We ran DFT-PBEsol on Sr2ZrHfO6 (strontium zirconium hafnium oxide) [Fm-3m] and found that its atomic volume is 14 A^3/atom.